Simulation summary

compound; space group; system; functional; remark; result
CH2OH adsorbed on Rh(111) already carrying 3.0 PF3 adsorbates per square nanometre; -; cell cross-section 1.01 nm^2; RPBE//rev-vdW-DF2; the same calculation in rev-vdW-DF2 missed its lab check on clean surfaces; "formation energy relative to CH4(g), H2O(g) and H2(g) 1.75 eV; E_ads − E_ads(clean surface), positive if weaker 0.00 eV"
uncovered (110) face of tungsten; -; intact adsorbed Ti(NMe2)4, surface coverage 0.88 nm⁻²; r²SCAN on r²SCAN+rVV10 geometries; at best metastable, as a reacted form is lower; surface work function in the presence of the adsorbate 3.21 eV
Sr/Ge co-substituted AlN in the layered hexagonal phase, kept flat, with cation-site fractions of 12.5% and 12.5%, respectively; -; zero stress, one Al36Sr6Ge6N48 special quasirandom structure (SQS); r2SCAN; not checked against measurements; relative energy (wurtzite phase = 0) 350.5 meV per formula unit
restructured form of amorphous Al2O3 with F; -; one impact of a neutral 15 eV Ar atom, normal-incidence trajectory aimed 0.1 Å off the highest atom (F), 0.07 Å from F at height 1.3 Å above the top and 0.98 Å from top-level Al, slab at 0 K; r²SCAN molecular dynamics; "not checked against measurements; one trajectory, not a mean; a learned potential made the glass"; "angle of reflection θ_r of Ar relative to the normal 49 °; angular deflection of the scattered argon from its initial direction 131 °"
the gas-phase ion-pair formation e⁻ + MoCl2(NMe2) → MoCl2⁻ + NMe2⁺ (rearranged) + e⁻; -; -; ωB97M-V//ωB97X-D3(BJ); not checked against measurements; thermochemical reaction threshold ΔE(0 K) 6.72 eV
amorphous Si2N2O with 1.7 NH2, 3.4 OH and 3.4 NH per nm²; -; reaction NH2* + N2H4 → NHNH2* + NH3 (surface group's replacement), slab area 1.18 nm² per cell; r²SCAN+rVV10; one patch of a glass that a learned potential made; "TS bond length of the new H-N bond 1.23 Å; TS bond length of the new Si-N bond 1.99 Å; TS bond length of the scissile N-H bond 1.36 Å; TS bond length of the scissile Si-N bond 1.91 Å; lower bound on the magnitude of the unstable-mode frequency at the transition state 1166 cm-1"
bare m-HfO2(001) surface; -; "etch step *HfF + HF(g) → *HfF-F + H (on 1 O), where F is shared with Hf (HF splitting its H-F bond; once the site has reacted with 1 HF), 1.06 nm^2 surface supercell"; ωB97M-V//r²SCAN+rVV10; "not checked against measurements; the surface is metastable, as it has a lower form"; "initial-state adsorption energy E_ads (negative values indicate binding) -0.33 eV; reaction energy from the separated reactants to the product -2.64 eV"
CdSe; P63mc; In on Cd's site at the I2 stacking fault on (0001), charge +1, relative to its site in the bulk on the polar fault's lower-energy side; HSE06 on r²SCAN geometries (VASP); "not checked against measurements; uncertain by about 0.01 eV from the potential step across the fault"; "E_site at d = 0.4 Å from the fault center (cation-face side, cubic layer) 0.026 eV; segregation energy E_seg (negative if favorable) in locally cubic stacking, 3.1 Å from the fault center on the anion-face side -0.001 eV"
5-coordinate surface site on α-AlF3(01-12); -; "ligand transfer F* + SiCl4 → Cl* + SiFCl3, which hands Cl to a top Al atom (originally bonded to 5 F; already with 2 Cl in place of as many F), 1.92 nm^2 surface supercell"; r²SCAN+rVV10; other bonds change too; "Bader charge of the reacting Al atom at the transition state 2.62 e; Bader charge of the reacting F atom at the transition state -0.91 e; Bader charge of the reacting Si atom at the transition state 3.02 e; Bader charge of the reacting Cl atom at the transition state -0.74 e"
free sheet of graphene; -; one impact of a neutral 50 eV Ar atom, θ = 0°, trajectory passing 0.76 Å from one outermost C and 0.86 Å from a second outermost C, substrate at 0 K; RPBE on r²SCAN geometries; "not checked against measurements; one trajectory, not a mean"; E(relaxed slab) + E(departed species at rest) − E(initial slab) − E(free projectile) 9.81 eV
[Cu(C5H10NO2S)(H2O)3]+ in water; -; "octahedral, doublet, ligand bound by 1 amine N, 1 carboxyl O and 1 thioether S; ligand, in any protonation state: L-methioninate"; ωB97M-V/SMD//B3LYP-D4 with no outer waters; -; "IAO charge on Cu 1.37 e; intrinsic atomic orbital charge on the L-methioninate ligand -0.59 e; IAO charge per coordinated H2O (avg.) 0.07 e; most positive H atomic charge (IAO) 0.440 e; unpaired spin population on the Cu atom 0.74"
amorphous SiO2 on amorphous InGaZnO4; -; "added N atom (bonded to 1 Si at 1.70 Å, 2 Zn at 1.95 to 2.20 Å and 1 In at 2.13 Å; 0.3 Å into the amorphous InGaZnO4 from the interface) at an O vacancy with 2 N in place of 2 O beside it (charge 0; 1.0 Å into the amorphous InGaZnO4 from the interface) in a stack"; HSE06 ΔSCF; "atoms' shifts narrowly missed their lab check; one small model of the interface; includes a wider rearrangement of the stack"; N 1s core-level binding energy referenced to the a-InGaZnO4 VBM (calibrated against one experimental line) 393.66 eV
amorphous Al2O3/bixbyite In2O3(001) heterostructure containing a near-interface Zn_In center with extra H; -; 3.9 Å from interface 1, on the bixbyite In2O3 side; TASK; "one site in one model; one charge is only metastable; involves a charge at which the stack's own anions bond to each other; the same calculation in HSE06 missed its lab check"; thermodynamic charge transition level ε(+2/+1) above the valence-band maximum of bixbyite In2O3 -0.31 eV
H atom on the mixed Al/Rh-terminated RhAl(110) surface bearing 3.0 CH2CHCH2/nm²; -; cell cross-section 1.01 nm^2; rev-vdW-DF2; -; "nearest-neighbour H_ads–Rh_surf distance 1.88 Å; nearest-neighbour H_ads–Al_surf distance 1.96 Å"
H-terminated Ge(111) (one H per top Ge atom) with 2.4 H per nm² replaced by F; -; reaction H(surface) + 1/2 F2(g) → F(surface) + 1/2 H2(g), 1.25 nm^2 surface supercell; HSE06//r²SCAN+rVV10; r2SCAN+rVV10 missed its lab check on metals; mean ΔE_rxn from zero up to this coverage -3.11 eV
Hf(NH2)Cp adsorbed on Hf/N-terminated HfN(100); -; -; rev-vdW-DF2; this method missed its lab check; formation energy relative to Hf(s), CH4(g), NH3(g) and H2(g) 2.86 eV
initially bare (110)-oriented rutile SnO2 after a surface uptake of 0.8 × 10¹⁴ HF/cm²; -; 1.29 nm^2 surface supercell; r²SCAN+rVV10; sensitive to the slab's thickness; shift of the vacuum level from the unmodified surface, relative to the potential deep in the slab 0.03 eV
α-cristobalite SiO2(101) surface with 4.9 single silanol groups per nm²; -; band of the bend of SH bonded to Hf (one mode per cell) at the reacting site after the step O-HfI3* + H2S → O-HfI2(SH)* + HI (earlier: HfI4 binds at O-H and loses I as HI), supercell cross-section 1.6 nm²; PBEsol; "not checked against measurements; the product may have lower forms; rough, from few k-points"; total in-plane IR intensity per cell (both components added) 23 km/mol
amorphous In-Ga-Zn oxide (In:Ga:Zn = 1:1:2); -; metal with a share of the trapped electrons at an O vacancy (charge 0); LAK ΔSCF on r²SCAN geometries; "not checked against measurements; a learned potential made the glass; some sites may ionize in a larger cell; some sites include a lasting rearrangement of the glass"; "mean Zn 2p core-level binding-energy shift over 10 Zn sites (relative to the Zn mean in the defect-free film) -0.20 eV; lowest Zn 2p binding energy shift among 10 Zn sites with respect to the Zn average in the defect-free film -0.67 eV; Zn 2p chemical shift with respect to the average Zn 2p binding energy in the defect-free film, highest of 10 sites where that atom is zinc 0.30 eV; 1σ spread of the Zn 2p core-level binding-energy shift over 10 sites where that atom is Zn 0.31 eV"
silicon carbodiimide nitride; Aea2; Be substituting for C; r²SCAN with HSE06 band edges; "an unsure finite-size correction; the host's gap may be too narrow"; "(4+/3+) transition level above the valence band 0.50 eV; (4+/3+) transition level below the conduction band 5.27 eV"
InGaZnO4 in non-crystalline form; -; reaction In-O + H2 → In-H + H-O of one molecule with one In-O bond, representative site with a 2.26 Å In–O bond, target In bound to 6 O, leaving O bound to 2 Zn and 2 In inclined at 90°, 99° and 132° to the bond, post-reaction; r²SCAN+rVV10; "a learned potential made the glass; other bonds change too; reducing the cations instead may be far more favourable"; "In–O distance (attacked atom to leaving atom) 3.15 Å; distance between the attacked In and the attacking H of the molecule 1.79 Å; distance between the molecule's attacking and transferred hydrogen atoms 3.13 Å; O···H distance (leaving atom to transferred atom) 0.99 Å"
isolated Re adatom on Al(111); -; -; PBEsol; "the same calculation in r2SCAN+rVV10 missed its lab check on metal adatoms; the adatom is metastable, as it's lower once it enters or rearranges the surface; functionals disagree on its spin"; adatom binding energy relative to the free atom (negative = bound) -5.088 eV
vanadium mononitride; P-6m2; Re substituting for vanadium; PBEsol on r²SCAN geometries; not checked against measurements; solution energy of Re relative to bulk Re and bulk V 2.06 eV
gallium(III) nitride; -; As–Li complex (As_N–Li_Ga), defect charge of 0; r2SCAN; HSE06 may give another structure; "N Bader charge averaged over 3 atoms located 4.0 Å from the center of the defect -1.62 e; N Bader charge averaged over 2 atoms located 4.6 Å from the center of the defect -1.59 e"